First-principles data

monoclinic ZrO2 [P21/c], Mg on Zr's site next to Ta on Zr's site, charge -2, spin 1/2, about C1 symmetry, nucleus: Zr with 7 O at 1.98 to 2.37 Å, 3.87 Å from the atom with the most spin by HSE06 (remark: hardly checked against measurements for such a metal; the isotropic part lacks core polarization) → anisotropic component (A∥ − A_iso)/2 of the ⁹¹Zr hyperfine tensor 1.13 MHz